{"compound": "monoclinic indium orthotantalate (InTaO4)", "space_group": "P2_1/c", "method": "DFT (r2SCAN)", "static ε_r": 20.1}
{"compound": "zircon-type lutetium vanadate", "space_group": "I4_1/amd", "system": "+1.2% uniaxial strain along [001]", "method": "DFT (PBEsol)", "static ε_r": 12.7}
{"compound": "trigonal YAgSe2", "space_group": "P-3m1", "method": "DFT (PBEsol)", "remark": "doubtful", "static ε_r": 24.0}
{"compound": "cubic barium aluminum niobate (Ba2AlNbO6)", "space_group": "Fm-3m", "method": "DFT (r2SCAN)", "static ε_r": 27.9}
{"compound": "Bi2In2S5O", "space_group": "P1", "system": "-2.25% biaxial strain in the (010) plane", "method": "DFT (r2SCAN)", "static ε_r": 40.3}
{"compound": "RbLi2As", "space_group": "Fm-3m", "method": "DFT (PBEsol)", "static ε_r": 25.4}
{"compound": "Pb3S2BrCl", "space_group": "Cm", "method": "DFT (r2SCAN)", "static ε_r": 44.2}
{"compound": "rhombohedral CsK2Ag3Sb2", "space_group": "R-3m", "system": "on the lattice of RbK2Ag3Sb2", "method": "DFT (PBEsol)", "remark": "doubtful", "static ε_r": 13.2}